Simulation summary

PBEsol+D3(BJ) run on monoclinic Cd4Zn2Se3STe2 (C2, #5) (remark: doubtful: it includes the strain energy of another functional's geometry) finished: heat of formation = -0.43 eV per atom
r2SCAN+SOC run on orthorhombic La2PdCuZn4 (Amm2, #38) finished: heat of formation = -0.47 eV per atom
optB86b-vdW run on orthorhombic ordered Ta0.5Nb0.5W (Imm2, #44) finished: heat of formation = -0.08 eV per atom
TM run on orthorhombic Ba2Bi2O7 (Imma, #74) (remark: doubtful: it includes the strain energy of another functional's geometry) finished: heat of formation = -1.80 eV per atom